With DFT-HSE06, we obtain for a Si–vacancy defect pair (Si_{B}–V_{N}) in zinc-blende boron nitride (charge 0, spin 1, about C3v symmetry, nucleus: B with 4 N at 1.56 to 1.58 Å, 4.66 Å from the atom with the most spin, mean of 3 alike) (remark: in a test radical the isotropic part was over 25% off the all-electron value) an A(¹¹B) principal value (smallest in magnitude) of 2.40 MHz, a principal ¹¹B hyperfine coupling constant with the second-largest absolute value of 2.50 MHz, a ¹¹B principal hyperfine component A_zz (largest in magnitude) of 4.04 MHz and a core spin-polarisation contribution to the ¹¹B Fermi contact term of -0.26 MHz.

Calculations on a Si–vacancy defect pair (Si_{Ge}–V_{Ge}) in rutile germanium(IV) oxide (charge -2, spin 1, about C1 symmetry, nucleus: O with 2 Ge at 1.90 to 1.91 Å, with the most spin) with DD-PBE0 on HSE06 geometries yield a ¹⁷O Fermi contact term of -28.2 MHz, an A_dip(¹⁷O) (A∥ = A_iso + 2A_dip) of -66.5 MHz and an atomic spin population (Voronoi partitioning) of 0.882 electrons.

With r²SCAN+rVV10, we obtain for TaCl5 on wurtzite ZnO(0001) hydroxylated with 5.6 bridging OH per square nanometre (coverage 0.92 per nm², intact) (remark: the slab has an unscreened polarization field; at best metastable, as a reacted form is lower in r2SCAN+rVV10; a bond of the surface opens) a deformation energy of the surface of 3.10 eV, an E(adsorbate in adsorbed geometry) − E(relaxed free adsorbate) of 2.21 eV, an interaction energy of adsorbate and substrate frozen in their adsorbed geometries of -9.46 eV, a non-local dispersion part of the adsorption energy of -0.50 eV, a ZPE change on adsorption of 0.02 eV and a highest adsorbate harmonic frequency of 370 cm-1.

Calculations on F on O's site next to Y on Zr's site in ZrSiO4 (space group I41/amd) (charge +1, spin 1/2, about C1 symmetry, nucleus: Si with 4 O at 1.60 to 1.67 Å, 1.67 Å from the atom with the most spin) with r²SCAN on HSE06 geometries (remark: the isotropic part lacks core polarization) yield a ²⁹Si isotropic hyperfine coupling constant of 20.2 MHz and a ²⁹Si dipolar hyperfine coupling T (A∥ = a_iso + 2T) of -0.44 MHz.

With rev-vdW-DF2, we obtain for the reaction Al(C2H5)3* → Al(C2H5)2* + C2H5* on Al-terminated RuAl(100) precovered with 1.9 PF3 per nm² (1.07 nm² cell) (remark: this method missed its lab check on clean surfaces' barriers; an adsorbed state may be short-lived; no saddle, and the path may rise further) an energy barrier of the proposed pathway from the adsorbed reactant of 0.56 eV.

Calculations on a surface C atom (bonded to H and 3 Si; level with the adsorbate-free surface's top heavy atom) beside reacted HBr (split into Br (on Si) and H (on C)) on bare (11-20) face of 4H-SiC (coverage 0.93 per nm²) with HSE06 ΔSCF on r²SCAN+rVV10 geometries (remark: its lab check passed, but had no case like this; other products may be lower) yield a C 1s binding energy (referenced to the vacuum level of the adsorbate-free surface, calibrated to one measured line) of 288.86 eV and a C 1s CLS relative to the substrate component of 0.96 eV.

Calculations on gaseous NHCl2 (name: dichloroamine) with binary-encounter-Bethe (BEB) theory on G0W0 levels//ωB97X-D3(BJ) (remark: not checked against measurements) yield an electron impact energy at maximum σ_ion of 73 eV.

With DFT-r2SCAN, we obtain for a substitutional Bi impurity at the Ir site in IrAl (space group Pm-3m) (remark: not checked against measurements; the ideal crystal is unstable in this method; may not be converged with the cell's size) a dissolution energy of Bi with elemental bulk Bi and Ir as reference states of 6.92 eV.

Calculations on initially unpassivated InP(110) with iodine adsorbed to an areal density of 2.7 atoms/nm² (1.47 nm² cell) with r²SCAN+rVV10 (remark: a rebuilt layer, which a real surface needn't reach; from a provisional projection) yield an average ICOHP of uncleaved indium–phosphorus back bonds before the surface is modified (raised surface In with 2 added I attached) of -5.07 eV and an average ICOHP of the intact In–P back bonds after modification for a lifted surface In atom bonded to 2 added I of -4.09 eV.

Calculations on a surface O atom (bonded to H and Hf, and to Ti of the adsorbate; 0.3 Å below the adsorbate-free surface's top heavy atom) beside intact adsorbed Ti(OMe)4 on OH-terminated amorphous HfO2 (6.7 OH nm⁻²) (coverage 0.84 per nm²) with r²SCAN on r²SCAN+rVV10 geometries (remark: one small patch, and a learned potential made the glass; a bond of the surface opens) yield an atoms-in-molecules (AIM) charge on O in the ground state of -1.28 e and a Bader charge on core-ionised O, counting the hole's positive charge of -0.80 e.

With DFT-r2SCAN, we obtain for Zn_{i} diffusion in zinc-blende aluminium arsenide (path: the lowest for long-range travel, charge 0) (remark: a rival form or path lies close; not checked against measurements) a lowest eigenvalue of the saddle-point elastic dipole tensor relative to the orientation-averaged ground state (positive for lattice expansion) of -6.6 eV, a ΔP_2 (ΔP_1 ≤ ΔP_2 ≤ ΔP_3), principal values of the saddle-point elastic dipole minus the orientation-averaged ground-state dipole, positive = expansive of 5.4 eV and a largest eigenvalue of ΔP_ij = P_ij(saddle) − ⟨P_ij(ground state)⟩ averaged over orientations (positive for lattice expansion) of 5.4 eV.

Calculations on Mg-doped AlSb (F-43m, 5.4×10²⁰ cm⁻³, 3.12% of Al sites substituted) (periodic array of neutral dopants, at the undoped r2SCAN+rVV10 lattice, no spin-orbit coupling) with HSE06 on r²SCAN geometries (remark: this method missed its lab check) yield a hole effective mass from the plasma frequency of 0.425 m_e and a bare plasma frequency ω_p of 1.32 eV.